With HSE, we obtain for In2SnTe2S3 (space group P1) (remark: doubtful: it includes the strain energy of another functional's geometry) an energy of mixing from In2SnS5 and In2SnTe5 in the P1 structure of 9.562 meV/atom.